Simulation summary

We ran HSE06 hybrid DFT on a (10$\bar{1}$0)-oriented surface of CoNb in P6$_3$/mmc, No. 194 (film thickness 12.9 Å) and found that its theoretical electronic band gap is 0.00 eV.
We ran SevenNet-l3i5 (machine-learned potential) on Au$_6$Ba$_2$In$_3$Tl$_3$ in Pm, No. 6 and found that its transverse wave speed c$_T$ in a polycrystalline solid is 0.841 km/s and its θ$_D$ from the mean sound velocity is 94.68 K.
We ran HSEsol on Al$_3$CoIrRh in P4mm, No. 99 and found that its theoretical electronic band gap is 0.00 eV.
When Ag2HgSnS2Se2 in P1 is calculated with HSE06 hybrid DFT, the length of lattice vector a is 5.878 angstrom, the unit-cell parameter b is 5.897 angstrom, the cell parameter along the c axis is 7.387 angstrom, the mass density is 5.924 g/cm3, the mean nearest-neighbour distance is 2.508 angstrom and the mean separation ⟨d⟩ between mercury and its 4 closest neighbors is 2.642 angstrom.
When a (11$\bar{2}$0)-oriented surface of As$_4$HgIn$_4$Se in R3m, No. 160 (film thickness 8.6 Å) is calculated with DFT (PBEsol), the specific surface energy is 0.46 J/m^2.
When a (001)-oriented surface of InPd in P2$_1$3, No. 198 (film thickness 10.4 Å) is calculated with DFT (PBEsol), the vacuum work function is 4.40 eV.
When S-site Br (site 2 of 3) in enargite-type Cu$_3$S$_4$Sb (1 in every 16 substituted) is calculated with HSE06 hybrid DFT, the density of states within about 0.4 eV of the Fermi energy is 0.279 states/eV per atom.
We ran PET-MAD-S 1.6 (machine-learned potential) on Al$_4$PtRh$_3$ in P4/mmm, No. 123 (remark: doubtful: it relaxed to a cell whose proportions differ from the given one's by over 8%) and found that its average volume per atom is 13.6 A^3/atom.
When a (110)-oriented surface of InPd$_2$Zr$_3$ in P4/mmm, No. 123 (film thickness 6.6 Å) is calculated with r2SCAN meta-GGA, the density of states within about 0.2 eV of the Fermi energy is 0.894 states/eV per atom.
We ran MS0 on Ta-site Ir in AlCTa$_2$ MAX phase (1 in every 16 substituted) and found that its density of states within about 0.4 eV of the Fermi energy is 0.347 states/eV per atom.
We ran r2SCAN+rVV10 on a (100)-oriented surface of BaGa$_3$Ni in I4mm, No. 107 (film thickness 8.8 Å) (remark: doubtful: it includes the strain energy of another functional's geometry) and found that its specific surface energy is 0.98 J/m^2.
When AgAl$_3$Co$_2$ in P4/mmm, No. 123 is calculated with r2SCAN meta-GGA, the elastic tensor component C$_{33}$ is 153.8 GPa, the elastic tensor component C$_{44}$ is 85.52 GPa, the polycrystalline Poisson's ratio ν (Hill average) is 0.293, the longitudinal sound velocity v$_l$ (polycrystalline) is 6.087 km/s, the transverse wave speed c$_T$ in a polycrystalline solid is 3.296 km/s and the θ$_D$ from the mean sound velocity is 466.6 K.
We ran r2SCAN meta-GGA on Cu2HgPbSe4 in Amm2 and found that its length of lattice vector a is 4.200 angstrom, its unit-cell parameter b is 8.335 angstrom, its cell parameter along the c axis is 11.72 angstrom, its mass density is 6.884 g/cm3, its mean nearest-neighbour distance is 2.479 angstrom and its mean separation ⟨d⟩ between lead and its 4 closest neighbors is 2.773 angstrom.
When a (001)-oriented surface of CrGe$_2$ in Pnma, No. 62 (film thickness 8.2 Å) is calculated with HSE12 (remark: doubtful: it includes the strain energy of another functional's geometry), the specific surface energy is 0.44 J/m^2.
We ran r2SCAN+SOC on Cd substituting for Sn in Ag6SnSb in P4/mmm (1 in 4) (remark: doubtful) and found that its density of states within about 0.4 eV of the Fermi energy is 0.288 states/eV per atom.
When ClInO$_4$Sb$_2$ in P4/mmm, No. 123 is calculated with rMS-RPBEl, the absorption edge at α = 10 μm⁻¹ is 3.395 eV, the reflectance at 589 nm is 19.71 %, the index of refraction n for 589 nm light is 2.593, the k (589 nm) is 0.087, the index of refraction n for 193 nm light is 1.924 and the k (193 nm) is 1.805.
We ran optB88-vdW on wolframite-type GaTaO4 in P2/c (remark: doubtful: it includes the strain energy of another functional's geometry) and found that its heat of formation is -2.67 eV atom⁻¹.
We ran MS-PBEl on Si-site Ge in CoSiTa in Pnma, No. 62 (1 in every 8 substituted) (remark: doubtful: it includes the strain energy of another functional's geometry) and found that its substitutional energy is 0.63 eV.
When a neutral Ag-on-Al antisite (site 1 of 3) in AgCu4Al3 in Pmma (32-atom cell) is calculated with DFT (PBEsol), the density of states within about 0.4 eV of the Fermi energy is 0.249 states/eV per atom.
We ran DFT (PBEsol) on a (100)-oriented surface of Ca$_2$GaPd$_2$ in C2/c, No. 15 (film thickness 19.1 Å) and found that its vacuum work function is 3.21 eV.
We ran DFT (PBEsol) on the (001) surface of Co2Ge in P4/nmm (11.7 Å film) and found that its specific surface energy is 1.34 J/m^2.
We ran r2SCAN meta-GGA on a (100)-oriented surface of ErMn$_2$Si$_2$ in I4/mmm, No. 139 (film thickness 3.8 Å) (remark: doubtful: it includes the strain energy of another functional's geometry) and found that its specific surface energy is 1.72 J/m^2.
When N-site C in Ca$_2$LiNSe in P4/mmm, No. 123 (1 in every 8 substituted) is calculated with CAM-B3LYP, the theoretical highest occupied to lowest unoccupied eigenvalue gap is 0.000 eV, the total spin moment m$_s$ of the cell is 1 μ_B and the highest spin moment of any atom is 0.599 μ_B.
When Zr3Sn in Pm-3m is calculated with DFT (PBEsol), the heat of formation is -0.43 eV atom⁻¹.